Calculated properties

* ordered Ge0.375Sn0.625 (space group Cm, No. 8): DFT (PBEsol) volume 30.1 A^3/atom